Relaxed structures from a DFT study of these cases:
- Fe on Ga's site with added H near the interface of Al2O3 on GaN(0001)
- Fe on Ga's site near the interface of Al2O3 on GaN(0001)

They can include metastable forms and reference structures, such as a clean host or a free molecule. Learned potentials proposed many of the starting structures, and made any amorphous part.

A periodic cell (Al52FeGa74H4N75O79, net moment 1 μB), relaxed in r2SCAN:
285
Lattice="11.4785 0 0 -0.4415 11.47 0 -0.3313 -0.3754 23.6772" pbc="T T T"
N 7.861 5.503 0.039
N 0.793 10.093 0.033
N 8.739 2.463 0.108
N 2.524 4.012 0.081
N 10.953 4.793 0.124
N 6.538 0.178 0.23
N 0.335 1.695 0.188
N 4.747 6.27 0.17
N 6.962 8.559 0.15
N 3.904 9.37 0.189
N 1.684 7.068 0.251
N 10.044 7.838 0.29
N 9.153 10.894 0.282
Ga 5.159 1.49 0.673
Ga 2.158 2.2 0.7
Ga 7.354 3.744 0.674
Ga 2.544 10.633 0.742
Ga 8.298 0.738 0.848
Ga 10.473 3.016 0.767
Ga 4.311 4.474 0.753
Ga 1.223 5.25 0.803
Ga 9.575 6.01 0.805
Ga 6.555 6.755 0.773
Ga 3.48 7.579 0.82
Ga 0.341 8.363 0.831
Ga 5.668 9.833 0.827
Ga 10.965 11.344 0.793
Ga 8.684 9.088 0.885
N 5.184 1.449 2.663
N 2.112 2.211 2.67
N 10.5 2.982 2.718
N 7.395 3.737 2.675
N 4.306 4.497 2.715
N 1.227 5.273 2.745
N 6.529 6.794 2.733
N 2.54 10.63 2.705
N 10.952 11.383 2.734
N 8.285 0.7 2.775
N 9.612 6.024 2.755
N 3.435 7.57 2.758
N 0.353 8.338 2.765
N 8.722 9.096 2.807
N 5.647 9.862 2.763
Ga 3.43 0.944 3.341
Ga 5.639 3.222 3.334
Ga 6.506 0.192 3.367
Ga 0.353 1.708 3.352
Ga 8.726 2.492 3.369
Ga 2.547 3.985 3.361
Ga 10.941 4.757 3.388
Ga 7.84 5.506 3.362
Ga 4.761 6.28 3.36
Ga 1.67 7.054 3.399
Ga 10.06 7.811 3.394
Ga 6.955 8.575 3.407
Ga 3.867 9.365 3.373
Ga 0.794 10.12 3.395
Ga 9.177 10.891 3.392
N 6.515 0.187 5.317
N 3.421 0.942 5.301
N 0.347 1.706 5.307
N 8.739 2.475 5.325
N 5.642 3.229 5.295
N 2.538 3.993 5.32
N 10.942 4.756 5.342
N 7.849 5.522 5.315
N 4.757 6.296 5.313
N 1.658 7.055 5.349
N 10.067 7.817 5.346
N 6.964 8.593 5.349
N 3.861 9.364 5.325
N 0.78 10.116 5.334
N 9.179 10.886 5.338
Ga 5.183 1.451 5.949
Ga 4.314 4.505 5.927
Ga 11.386 -0.071 5.975
Ga 8.287 0.686 5.96
Ga 2.102 2.209 5.97
Ga 10.508 2.969 5.977
Ga 7.406 3.742 5.953
Ga 1.223 5.27 5.991
Ga 9.612 6.032 5.969
Ga 6.529 6.8 5.952
Ga 3.43 7.573 5.956
Ga 0.346 8.343 6.001
Ga 8.744 9.097 5.974
Ga 5.629 9.875 5.961
Ga 2.534 10.636 5.974
N -0.075 -0.084 7.915
N 8.29 0.67 7.913
N 5.168 1.448 7.896
N 2.096 2.208 7.931
N 10.518 2.958 7.939
N 7.414 3.741 7.903
N 4.314 4.513 7.871
N 9.613 6.031 7.92
N 6.542 6.815 7.896
N 3.427 7.574 7.904
N 8.763 9.093 7.923
N 5.623 9.883 7.908
N 2.504 10.624 7.925
N 1.217 5.271 7.963
N 0.36 8.349 7.968
Ga 8.738 2.452 8.54
Ga 5.633 3.233 8.505
Ga 2.571 3.984 8.543
Ga 4.77 6.302 8.49
Ga 6.975 8.619 8.515
Ga 3.848 9.364 8.543
Ga 6.508 0.203 8.556
Ga 3.412 0.932 8.584
Ga 0.351 1.671 8.618
Ga 10.906 4.753 8.582
Ga 7.845 5.531 8.558
Ga 1.679 7.069 8.589
Ga 10.069 7.8 8.595
Fe 0.777 10.111 8.637
Ga 9.201 10.881 8.567
N 5.632 3.25 10.431
N 4.784 6.318 10.412
N 6.993 8.664 10.447
N 6.49 0.248 10.504
N 3.399 0.917 10.539
N 8.742 2.448 10.478
N 2.603 3.968 10.504
N 7.816 5.529 10.52
N 10.072 7.746 10.547
N 3.86 9.37 10.482
N 9.224 10.881 10.516
N 0.349 1.626 10.618
N 10.878 4.737 10.557
N 1.703 7.016 10.569
N 0.818 9.977 10.579
Ga 7.394 3.715 11.048
Ga 1.228 5.206 11.007
Ga 10.478 2.92 11.139
Ga 4.379 4.554 11.069
Ga 6.514 6.867 11.07
Ga 3.493 7.583 11.09
Ga 8.778 9.107 11.091
Ga 5.638 9.92 11.06
Ga 8.286 0.664 11.173
Ga 5.146 1.518 11.169
Ga 2.125 2.206 11.202
Ga 2.545 10.6 11.208
Ga 9.536 6.013 11.276
Ga 0.344 8.218 11.266
Ga -0.502 11.257 11.284
H 8.323 0.604 12.707
O 1.105 5.023 12.839
O 6.587 7.384 12.834
O 4.787 1.94 12.944
O 7.317 3.366 12.873
O 4.774 4.78 12.912
O 3.884 7.507 12.892
O 9.078 8.964 12.921
O 5.342 9.995 12.877
O 1.835 2.448 13.041
O 10.396 2.999 13.078
O 9.034 6.129 13.135
O -0.241 10.704 13.083
O 2.564 10.839 13.093
O 0.224 7.845 13.175
Al 5.605 3.312 13.742
Al 8.145 7.673 13.661
Al 0.51 3.583 13.789
Al 5.3 8.381 13.806
Al 8.729 2.903 13.882
Al 4.03 6.065 13.919
Al 0.84 6.371 13.943
Al 4.174 10.892 13.936
Al 10.573 9.2 14.068
Al 1.136 11.144 14.3
Al 2.848 2.403 14.52
O 8.651 1.332 14.748
O -0.29 5.23 14.829
O 2.43 6.196 14.763
Al 9.34 5.735 14.914
O 6.968 8.621 14.852
O 5.533 0.472 15.01
O 4.118 3.604 14.993
O 4.255 9.42 14.972
O 5.085 6.856 15.063
O 9.648 7.625 15.102
O 0.414 0.789 15.162
O 3.041 0.751 15.222
O 6.647 2.98 15.226
O 8.975 4.016 15.183
O 0.713 9.634 15.231
O 9.444 10.246 15.213
Al 10.143 0.503 15.364
O 1.361 3.147 15.357
Al 7.022 1.176 15.589
O 7.53 5.942 15.653
Al 7.961 9.642 15.941
Al 6.502 7.319 16.126
Al 7.46 4.222 16.288
Al 4.496 0.845 16.498
Al 2.421 6.496 16.509
Al 0.626 1.974 16.629
Al -0.159 5.066 16.632
O 7.253 11.095 16.557
Al 4.343 3.968 16.722
Al 4.071 9.162 16.662
O 10.326 1.44 16.838
O 2.586 8.222 16.845
O 0.745 6.499 16.901
Al 0.978 9.11 16.889
O 9.73 5.827 16.961
Al 9.622 7.613 17.019
O 7.971 8.274 17.083
O 6.146 1.443 17.206
O 3.814 2.374 17.28
O 5.328 8.059 17.349
O 5.921 4.528 17.367
O 3.229 5.218 17.415
O 10.769 8.907 17.434
O -0.014 3.554 17.507
O 3.975 10.758 17.459
O 8.502 3.821 17.773
Al 9.562 2.462 18.024
Al 7.145 0.371 18.077
O 1.507 1.393 18.111
O 1.555 9.862 18.474
Al 9.058 5.363 18.696
O 8.492 1.193 18.757
Al 3.3 2.327 18.969
O 9.696 7.229 19.003
Al 5.069 7.682 19.064
Al 10.265 9.306 19.116
Al 1.528 -0.016 19.206
Al 5.89 4.643 19.195
O 2.131 3.681 19.347
O 5.903 10.801 19.252
O -0.634 11.024 19.31
Al 0.307 3.474 19.386
O 10.705 4.965 19.447
Al 2.926 5.325 19.374
O 4.646 6.016 19.42
O 3.744 8.818 19.424
O 8.676 10.126 19.353
Al 4.088 10.659 19.359
O 10.562 2.2 19.503
O 1.672 6.647 19.46
O 3.393 0.611 19.6
Al 9.858 0.506 19.679
O 4.805 3.278 19.67
O 7.532 5.213 19.705
Al 1.941 8.452 19.651
Al -0.197 6.672 19.816
O 6.495 8.098 19.938
Al 7.108 9.692 19.866
O 0.112 8.508 20.079
O 1.577 -0.274 21.137
O 6.728 2.091 21.343
O 0.533 3.629 21.312
O 3.042 5.14 21.303
O 3.975 10.627 21.325
O 9.318 0.634 21.412
O 5.803 4.778 21.534
O 2.037 8.656 21.471
O 3.401 2.292 21.552
Al 5.236 2.946 21.555
O 8.96 3.862 21.58
Al 7.6 5.136 21.65
O 10.782 6.323 21.557
O 7.236 9.764 21.637
Al 3.162 0.463 21.676
O 8.018 6.925 21.726
O 4.826 7.647 21.744
O 10.021 9.267 21.738
Al 0.472 9.597 21.763
Al 8.344 2.138 21.897
Al 2.231 3.649 21.87
Al 10.605 4.524 21.919
Al 6.628 8.073 21.889
Al 4.474 5.901 21.986
Al 3.662 9.009 22.012
Al 9.626 7.53 22.141
Al 8.76 10.482 22.142
H -0.017 1.3 22.843
H 6.241 -0.227 22.886
H 1.351 6.718 22.908
N 3.091 0.517 23.65
N 5.258 2.871 23.649

A periodic cell (Al52FeGa74H4N75O79, charge +1), relaxed in r2SCAN:
285
Lattice="11.4785 0 0 -0.4415 11.47 0 -0.3313 -0.3754 23.6772" pbc="T T T"
N 7.861 5.5 0.045
N 0.794 10.091 0.041
N 8.74 2.461 0.116
N 2.524 4.008 0.085
N 10.953 4.789 0.131
N 6.538 0.176 0.239
N 0.336 1.692 0.196
N 4.747 6.267 0.175
N 6.963 8.557 0.157
N 3.905 9.367 0.191
N 1.684 7.064 0.256
N 10.043 7.835 0.296
N 9.154 10.892 0.288
Ga 5.159 1.488 0.673
Ga 2.159 2.197 0.702
Ga 7.353 3.741 0.674
Ga 2.546 10.631 0.739
Ga 10.473 3.012 0.771
Ga 4.312 4.47 0.752
Ga 1.224 5.245 0.803
Ga 9.573 6.007 0.805
Ga 6.555 6.752 0.773
Ga 3.481 7.576 0.819
Ga 0.341 8.358 0.828
Ga 5.668 9.83 0.827
Ga 10.965 11.341 0.793
Ga 8.3 0.735 0.852
Ga 8.684 9.087 0.886
N 5.183 1.445 2.672
N 2.111 2.205 2.682
N 10.502 2.975 2.728
N 7.395 3.732 2.681
N 4.306 4.493 2.72
N 6.53 6.79 2.737
N 2.541 10.627 2.711
N 10.951 11.38 2.741
N 8.288 0.695 2.784
N 1.226 5.268 2.751
N 9.611 6.019 2.762
N 3.434 7.567 2.763
N 0.352 8.332 2.769
N 8.723 9.094 2.816
N 5.646 9.858 2.769
Ga 3.431 0.939 3.341
Ga 5.64 3.219 3.332
Ga 6.507 0.189 3.366
Ga 0.352 1.7 3.357
Ga 8.725 2.489 3.37
Ga 2.548 3.981 3.36
Ga 10.94 4.752 3.387
Ga 7.839 5.501 3.361
Ga 4.762 6.275 3.356
Ga 1.671 7.048 3.392
Ga 10.058 7.806 3.389
Ga 6.953 8.57 3.404
Ga 3.867 9.361 3.369
Ga 0.794 10.115 3.379
Ga 9.178 10.888 3.396
N 6.518 0.183 5.322
N 3.418 0.933 5.317
N 0.345 1.688 5.33
N 8.739 2.47 5.332
N 5.641 3.224 5.3
N 2.536 3.988 5.325
N 10.941 4.747 5.348
N 7.848 5.518 5.32
N 4.756 6.292 5.314
N 3.858 9.361 5.334
N 0.781 10.107 5.328
N 1.657 7.05 5.354
N 10.065 7.812 5.354
N 6.961 8.59 5.352
N 9.188 10.882 5.358
Ga 5.186 1.447 5.947
Ga 4.314 4.5 5.925
Ga 3.432 7.565 5.949
Ga -0.081 -0.093 5.971
Ga 8.287 0.684 5.96
Ga 2.102 2.208 5.973
Ga 10.505 2.962 5.979
Ga 7.405 3.738 5.954
Ga 1.22 5.264 5.987
Ga 9.61 6.023 5.966
Ga 6.528 6.795 5.95
Ga 0.345 8.337 5.97
Ga 8.737 9.091 5.972
Ga 5.63 9.873 5.957
Ga 2.529 10.626 5.954
N 8.304 0.662 7.918
N 5.162 1.437 7.898
N 2.092 2.21 7.937
N 10.523 2.936 7.945
N 7.415 3.737 7.907
N 4.311 4.511 7.871
N 9.619 6.033 7.921
N 6.539 6.814 7.897
N 3.424 7.572 7.9
N 8.752 9.089 7.925
N 5.606 9.888 7.908
N 1.208 5.285 7.963
N 0.367 8.412 7.975
N 2.437 10.602 7.955
N -0.454 11.31 7.981
Ga 5.63 3.232 8.508
Ga 2.57 3.995 8.545
Ga 4.77 6.295 8.492
Ga 6.959 8.615 8.52
Ga 6.509 0.201 8.564
Ga 3.409 0.95 8.595
Ga 0.363 1.677 8.646
Ga 8.736 2.45 8.55
Ga 10.903 4.747 8.588
Ga 7.842 5.531 8.562
Ga 1.691 7.068 8.593
Ga 10.045 7.802 8.601
Ga 3.854 9.345 8.551
Fe 0.785 10.094 8.591
Ga 9.181 10.86 8.591
N 5.626 3.255 10.432
N 4.775 6.324 10.412
N 6.978 8.672 10.448
N 6.481 0.255 10.507
N 3.397 0.934 10.534
N 8.738 2.452 10.485
N 2.598 3.981 10.501
N 7.81 5.537 10.521
N 10.058 7.757 10.54
N 3.849 9.375 10.477
N 0.792 10.031 10.453
N 9.206 10.886 10.523
N 0.342 1.641 10.624
N 10.872 4.747 10.557
N 1.695 7.034 10.562
Ga 1.221 5.216 11.011
Ga 7.388 3.722 11.052
Ga 4.375 4.561 11.076
Ga 6.504 6.871 11.077
Ga 3.489 7.589 11.1
Ga 8.758 9.111 11.104
Ga 5.628 9.93 11.075
Ga 8.271 0.674 11.188
Ga 5.144 1.528 11.179
Ga 2.123 2.222 11.205
Ga 10.469 2.934 11.154
Ga 0.325 8.225 11.244
Ga 2.546 10.621 11.181
Ga 9.528 6.018 11.286
Ga -0.527 11.284 11.271
H 8.314 0.591 12.718
O 1.109 5.026 12.836
O 6.574 7.397 12.834
O 4.764 1.948 12.95
O 7.313 3.361 12.87
O 4.779 4.788 12.913
O 3.875 7.518 12.893
O 9.068 8.954 12.921
O 5.314 10.017 12.881
O 1.836 2.45 13.031
O -0.219 10.663 13.027
O 10.397 3.007 13.081
O 9.03 6.13 13.135
O 0.226 7.842 13.142
O 2.541 10.821 13.053
Al 8.129 7.669 13.671
Al 5.605 3.314 13.751
Al 0.518 3.587 13.798
Al 5.286 8.406 13.816
Al 8.725 2.91 13.89
Al 4.035 6.075 13.92
Al 0.846 6.376 13.94
Al 4.138 10.926 13.953
Al 10.565 9.179 14.07
Al 1.131 11.12 14.281
Al 2.871 2.384 14.496
O 8.662 1.335 14.743
O -0.277 5.227 14.829
O 2.434 6.197 14.759
Al 9.348 5.741 14.919
O 6.963 8.634 14.851
O 5.555 0.48 15.008
O 4.128 3.597 14.987
O 4.237 9.441 14.975
O 0.422 0.771 15.14
O 5.081 6.875 15.063
O 9.659 7.63 15.095
O 3.079 0.709 15.167
O 6.662 2.984 15.222
O 8.979 4.025 15.183
O 0.703 9.609 15.21
O 9.445 10.251 15.193
O 1.386 3.123 15.346
Al 10.149 0.505 15.364
Al 7.039 1.181 15.594
O 7.53 5.955 15.641
Al 7.966 9.65 15.937
Al 6.502 7.33 16.129
Al 7.463 4.231 16.287
Al 4.524 0.843 16.502
Al 2.428 6.502 16.507
Al 0.64 1.978 16.623
Al -0.152 5.084 16.64
O 7.274 11.106 16.561
Al 4.341 3.966 16.718
Al 4.073 9.171 16.666
O 10.343 1.455 16.826
O 2.594 8.226 16.84
O 0.743 6.533 16.88
Al 0.973 9.088 16.879
O 9.731 5.834 16.951
Al 9.621 7.618 17.027
O 7.972 8.28 17.075
O 6.162 1.449 17.209
O 3.817 2.364 17.264
O 5.92 4.532 17.359
O 3.222 5.214 17.408
O 5.331 8.067 17.352
O 10.76 8.92 17.428
O 0.012 3.567 17.498
O 3.985 10.765 17.465
O 8.509 3.826 17.768
Al 9.569 2.465 18.02
Al 7.157 0.374 18.084
O 1.524 1.387 18.096
O 1.552 9.854 18.465
Al 9.058 5.366 18.695
O 8.506 1.197 18.756
Al 3.295 2.32 18.954
O 9.695 7.228 18.995
Al 5.071 7.684 19.066
Al 10.271 9.319 19.113
Al 1.536 -0.02 19.198
Al 5.889 4.642 19.189
O 2.136 3.677 19.347
O 5.911 10.806 19.257
O -0.628 11.033 19.306
Al 0.313 3.484 19.384
O 10.709 4.971 19.438
Al 2.926 5.324 19.375
O 4.646 6.016 19.416
O 3.746 8.821 19.427
O 8.682 10.13 19.363
Al 4.097 10.662 19.367
O 10.575 2.207 19.495
O 1.671 6.647 19.453
O 3.394 0.609 19.602
Al 1.941 8.452 19.648
Al 9.868 0.514 19.685
O 4.805 3.274 19.661
O 7.531 5.21 19.703
Al -0.199 6.675 19.818
O 6.497 8.101 19.942
Al 7.113 9.693 19.872
O 0.11 8.51 20.078
O 1.58 -0.278 21.137
O 6.729 2.089 21.347
O 0.535 3.635 21.313
O 3.042 5.141 21.304
O 3.979 10.627 21.331
O 9.326 0.638 21.417
Al 5.235 2.943 21.547
O 5.801 4.773 21.535
O 2.036 8.651 21.473
O 3.406 2.292 21.559
O 8.961 3.861 21.584
Al 7.599 5.134 21.646
O 10.779 6.321 21.558
O 7.239 9.763 21.643
Al 3.163 0.463 21.675
O 8.018 6.922 21.73
O 4.828 7.644 21.749
O 10.026 9.266 21.748
Al 0.474 9.595 21.764
Al 8.345 2.137 21.901
Al 2.233 3.647 21.869
Al 10.606 4.523 21.924
Al 6.629 8.072 21.89
Al 4.475 5.898 21.987
Al 3.662 9.006 22.01
Al 9.625 7.529 22.145
Al 8.764 10.483 22.143
H 6.243 -0.229 22.895
H -0.015 1.298 22.851
H 1.351 6.714 22.912
N 3.091 0.515 23.656
N 5.26 2.868 23.657

A periodic cell (Al52FeGa74H4N75O79, charge +2, net moment 1 μB), relaxed in r2SCAN:
285
Lattice="11.4785 0 0 -0.4415 11.47 0 -0.3313 -0.3754 23.6772" pbc="T T T"
N 7.858 5.5 0.048
N 0.794 10.09 0.045
N 8.738 2.461 0.118
N 2.523 4.008 0.085
N 10.951 4.789 0.135
N 6.537 0.175 0.241
N 0.335 1.692 0.198
N 4.746 6.266 0.178
N 6.961 8.556 0.161
N 3.903 9.366 0.193
N 1.682 7.063 0.259
N 10.041 7.834 0.301
N 9.152 10.892 0.291
Ga 5.157 1.488 0.669
Ga 2.158 2.198 0.697
Ga 7.351 3.741 0.672
Ga 4.311 4.469 0.749
Ga 2.546 10.631 0.735
Ga 8.297 0.736 0.849
Ga 10.472 3.012 0.769
Ga 1.223 5.244 0.801
Ga 9.571 6.006 0.804
Ga 6.554 6.751 0.771
Ga 3.48 7.575 0.816
Ga 0.339 8.357 0.826
Ga 5.667 9.83 0.823
Ga 10.964 11.341 0.789
Ga 8.681 9.087 0.885
N 5.182 1.445 2.674
N 2.109 2.206 2.684
N 10.501 2.975 2.731
N 7.394 3.732 2.684
N 4.304 4.492 2.722
N 6.528 6.79 2.74
N 2.542 10.627 2.713
N 10.949 11.381 2.744
N 8.286 0.695 2.786
N 1.225 5.268 2.754
N 9.61 6.019 2.766
N 3.433 7.566 2.766
N 0.351 8.33 2.773
N 8.722 9.094 2.821
N 5.645 9.858 2.771
Ga 3.431 0.941 3.333
Ga 0.351 1.703 3.349
Ga 5.639 3.219 3.328
Ga 6.505 0.189 3.361
Ga 8.723 2.49 3.366
Ga 2.547 3.982 3.356
Ga 10.939 4.752 3.384
Ga 7.837 5.5 3.358
Ga 4.762 6.274 3.351
Ga 1.67 7.046 3.386
Ga 10.056 7.804 3.382
Ga 6.951 8.569 3.399
Ga 3.868 9.36 3.36
Ga 0.793 10.116 3.363
Ga 9.175 10.888 3.386
N 6.518 0.183 5.323
N 3.416 0.932 5.322
N 0.345 1.687 5.335
N 8.739 2.471 5.333
N 5.64 3.224 5.301
N 2.534 3.988 5.328
N 7.848 5.519 5.322
N 4.755 6.291 5.315
N 3.857 9.359 5.336
N 0.78 10.107 5.325
N 10.94 4.747 5.35
N 1.655 7.052 5.362
N 10.066 7.813 5.362
N 6.959 8.59 5.353
N 9.186 10.881 5.36
Ga 11.394 -0.093 5.939
Ga 5.187 1.449 5.94
Ga 7.404 3.739 5.949
Ga 4.314 4.5 5.92
Ga 6.527 6.794 5.946
Ga 3.435 7.562 5.943
Ga 0.344 8.338 5.941
Ga 5.631 9.875 5.948
Ga 2.53 10.624 5.924
Ga 8.286 0.687 5.953
Ga 2.101 2.211 5.968
Ga 10.502 2.963 5.975
Ga 1.218 5.262 5.984
Ga 9.608 6.02 5.962
Ga 8.732 9.09 5.965
N 8.309 0.663 7.916
N 5.16 1.434 7.896
N 2.09 2.211 7.938
N 10.524 2.934 7.946
N 7.416 3.736 7.907
N 4.311 4.511 7.869
N 9.621 6.035 7.922
N 6.539 6.816 7.896
N 3.424 7.574 7.898
N 8.75 9.092 7.922
N 5.599 9.892 7.904
N 1.205 5.289 7.965
N 0.376 8.438 8.004
N 2.399 10.603 7.955
N -0.423 11.299 7.985
Ga 5.631 3.235 8.507
Ga 2.573 4 8.547
Ga 4.775 6.292 8.493
Ga 6.952 8.613 8.521
Ga 6.508 0.203 8.564
Ga 3.414 0.973 8.602
Ga 8.736 2.452 8.552
Ga 10.902 4.749 8.592
Ga 7.84 5.53 8.563
Ga 1.707 7.056 8.602
Ga 10.023 7.799 8.608
Ga 3.866 9.33 8.554
Fe 0.784 10.098 8.597
Ga 9.161 10.854 8.595
Ga 0.367 1.697 8.657
N 5.625 3.255 10.43
N 4.773 6.325 10.412
N 6.976 8.675 10.447
N 0.787 10.025 10.405
N 6.481 0.256 10.505
N 3.395 0.932 10.533
N 8.738 2.452 10.485
N 2.598 3.981 10.5
N 7.809 5.538 10.521
N 10.054 7.758 10.541
N 3.849 9.374 10.47
N 9.206 10.884 10.518
N 0.342 1.638 10.627
N 10.871 4.747 10.56
N 1.695 7.037 10.564
Ga 1.22 5.21 11.02
Ga 7.386 3.722 11.054
Ga 4.377 4.561 11.081
Ga 6.503 6.871 11.084
Ga 3.493 7.587 11.108
Ga 8.75 9.111 11.115
Ga 5.632 9.934 11.085
Ga 8.266 0.681 11.191
Ga 5.149 1.53 11.182
Ga 2.125 2.223 11.213
Ga 10.464 2.937 11.166
Ga 2.57 10.622 11.186
Ga -0.109 -0.17 11.281
Ga 9.522 6.01 11.298
Ga 0.31 8.186 11.269
H 8.327 0.567 12.718
O 1.11 5.023 12.84
O 6.574 7.405 12.834
O 4.759 1.944 12.947
O 7.311 3.35 12.865
O 4.786 4.788 12.912
O 3.878 7.523 12.894
O 9.071 8.946 12.922
O 5.3 10.029 12.881
O 1.835 2.446 13.029
O -0.204 10.64 12.998
O 2.533 10.806 13.041
O 10.396 3.005 13.083
O 9.032 6.128 13.138
O 0.228 7.827 13.144
Al 8.127 7.665 13.683
Al 5.605 3.308 13.757
Al 0.517 3.585 13.809
Al 5.286 8.419 13.825
Al 8.719 2.912 13.899
Al 4.047 6.078 13.92
Al 0.855 6.365 13.957
Al 4.124 10.944 13.968
Al 10.56 9.164 14.09
Al 1.132 11.106 14.286
Al 2.876 2.372 14.492
O 8.665 1.331 14.737
O -0.268 5.214 14.835
O 2.448 6.188 14.756
Al 9.354 5.74 14.93
O 6.963 8.642 14.85
O 5.564 0.489 15.011
O 4.134 3.584 14.983
O 4.238 9.452 14.978
O 3.094 0.683 15.139
O 0.424 0.758 15.134
O 5.086 6.884 15.062
O 9.66 7.633 15.092
O 6.674 2.984 15.217
O 8.979 4.028 15.184
O 0.693 9.59 15.201
O 9.444 10.254 15.186
O 1.398 3.107 15.341
Al 10.15 0.509 15.369
Al 7.049 1.182 15.6
O 7.533 5.962 15.636
Al 7.967 9.655 15.939
Al 6.505 7.336 16.135
Al 7.462 4.237 16.288
Al 4.54 0.844 16.511
Al 2.442 6.51 16.502
Al 0.646 1.987 16.628
O 7.283 11.113 16.565
Al 4.337 3.964 16.717
Al -0.14 5.105 16.651
Al 4.08 9.179 16.672
O 10.348 1.48 16.817
O 0.744 6.579 16.836
O 2.608 8.229 16.833
O 9.736 5.838 16.946
Al 0.967 9.053 16.874
Al 9.615 7.62 17.04
O 7.969 8.282 17.073
O 6.171 1.456 17.214
O 3.816 2.358 17.257
O 5.917 4.534 17.352
O 3.212 5.209 17.403
O 5.334 8.07 17.354
O 10.749 8.927 17.425
O 0.046 3.587 17.497
O 3.993 10.77 17.471
O 8.51 3.832 17.766
Al 9.56 2.466 18.023
Al 7.159 0.376 18.091
O 1.532 1.385 18.093
O 1.546 9.842 18.456
Al 9.056 5.367 18.699
O 8.51 1.197 18.759
Al 3.291 2.315 18.95
O 9.69 7.224 18.992
Al 5.071 7.685 19.069
Al 10.276 9.332 19.111
Al 1.541 -0.027 19.19
Al 5.886 4.642 19.185
O 5.915 10.806 19.262
O -0.625 11.042 19.302
Al 0.315 3.491 19.384
O 2.139 3.675 19.356
O 10.709 4.974 19.435
Al 2.924 5.324 19.377
O 4.642 6.016 19.41
O 1.663 6.646 19.44
O 3.745 8.823 19.431
O 8.686 10.133 19.37
Al 4.102 10.662 19.375
O 10.577 2.214 19.488
O 3.393 0.606 19.604
Al 1.939 8.451 19.648
Al 9.874 0.521 19.691
O 4.804 3.272 19.656
O 7.527 5.209 19.702
Al -0.205 6.678 19.823
O 6.497 8.101 19.945
Al 7.117 9.693 19.876
O 0.104 8.512 20.078
O 1.581 -0.284 21.136
O 6.728 2.087 21.349
O 0.532 3.638 21.314
O 3.038 5.146 21.305
O 3.979 10.627 21.335
O 9.33 0.641 21.422
Al 5.234 2.942 21.541
O 5.798 4.771 21.537
O 2.033 8.644 21.473
O 3.407 2.291 21.561
O 8.959 3.862 21.585
Al 7.595 5.133 21.643
O 10.776 6.322 21.562
O 7.24 9.762 21.648
Al 3.162 0.462 21.673
O 8.016 6.921 21.733
O 4.827 7.643 21.751
O 10.027 9.267 21.756
Al 0.473 9.593 21.764
Al 8.343 2.138 21.902
Al 2.233 3.647 21.864
Al 10.603 4.523 21.926
Al 6.628 8.072 21.891
Al 4.474 5.898 21.988
Al 3.66 9.004 22.008
Al 9.622 7.53 22.147
Al 8.764 10.484 22.144
H 6.241 -0.229 22.896
H -0.018 1.299 22.853
H 1.351 6.714 22.915
N 3.09 0.515 23.658
N 5.259 2.867 23.661
